crystal & symmetry & system & theory & remark & result \\
\hline
a-HfO$_2$ carrying 6.7 OH nm⁻², 5.0 nm⁻² of which were then replaced by F & - & recoil ejection of HfF from the surface, outward normal recoil of the whole HfF group, 3 Hf-O and 2 Hf-F bonds to the surface, Hf 1.91 Å below the highest atom, 1.19 nm² cell at 0 K & DFT-r2SCAN & a learned potential made the glass; on a coarse k-mesh that may miss the band edges & theoretical band gap of the slab (before the kick) 4.33 eV \\
AlN & P63mc & cleavage through a sheet of C on N sites in the (10-10) plane, wurtzite structure, 1.62 C per nm² or 1 per 4 primitive cells of the plane, neutral cell, cut between atomic planes 1.79 Å apart, with Al and N outermost on both sides, with C on the relaxed surface after cleaving & DFT-r2SCAN & may depend on the slab's thickness; on a k-mesh that may miss the band edges & theoretical band gap of the slab (with its surface states) 1.59 eV \\
p(2×2)-reconstructed Si(100) slab (initially adsorbate-free, tilted dimers) with Br added at a surface density of 8.5 nm⁻² & - & recoil ejection of Br from the surface, primary knock-on atom Br in the topmost position, 1 Br–Si bond to the slab, directed along the normal toward vacuum, 1.18 nm² cell, 0 K & DFT-r2SCAN & on a coarse k-mesh that may miss the band edges & theoretical band gap of the slab (before the kick) 1.02 eV \\
HfS$_2$(0001) surface & P$\bar{3}$m1 & 1T, 17.6 Å slab relaxed in the 1×1 in-plane cell, split between atomic planes 3.00 Å apart, S on both outer faces & r²SCAN+rVV10 & on a k-mesh that may miss the band edges & theoretical band gap of the slab (with its surface states) 1.52 eV \\